Calculated properties

Formula, Space group, Method, Elastic Debye temperature [K]
BaSr2TeS2, Cc, HSE06, 250.6
tantalum niobium telluride (Ta4NbTe4), I4/m, PBEsol, 226.3